First-principles data

| formula | functional | result |
|---|---|---|
| single-layer GeSe supported on WSi2(110) | r2SCAN+rVV10 | unrelaxed work of separation 1.541 J/m²; spacing 2.671 Å; work function of the contact 4.289 eV; change of vacuum level on adding the sheet -0.128 eV |
| GaAs0.5625Sb0.4375/In0.125Al0.1875Ga0.6875As interface, pseudomorphic on GaAs(001) | HSE06 with spin–orbit coupling | electron barrier from the first layer into the second -0.123 eV; hole barrier from the first layer into the second 0.640 eV; calculated first layer's gap 0.866 eV; calculated second layer's gap 1.384 eV |